First-principles data

Within r2SCAN+rVV10, a gain peak (mostly the symmetric C-H stretch of CH3 bonded to Si) in the infrared difference spectrum (after less before, reacting groups only, field normal to the surface, 20 cm-1 line width) of the step Si-H* + SiMe3Cl → Si-SiMe3* + HCl on dimerized Si(100) slab (2×1 reconstruction, one terminal H per dimer atom) (1.2 nm² surface cell) (remark: not checked against measurements; this method's intensities are noisy on Si and Ge, and weak ones by twofold or more; the product may have lower forms) is found to have an IR intensity gain per cell, expressed as a single line of equal peak height of 8.8 km/mol.
Within r2SCAN+rVV10, a gain peak (mostly the O-H stretch of weakly hydrogen-bonded OH bonded to Si) in the infrared difference spectrum (after less before, reacting groups only, field normal to the surface, 20 cm-1 line width) of the step O-H* + O-MoCl4* → (O)2MoCl3* + HCl (earlier: MoCl5 binds at O-H and loses Cl as HCl) on a-SiO<sub>2</sub> surface at a coverage of 4.1 OH/nm² (1.5 nm² surface cell) (remark: not checked against measurements; one small patch, and a learned potential made the glass; the product may have lower forms) is found to have an IR intensity gain per cell, expressed as a single line of equal peak height of 83 km/mol.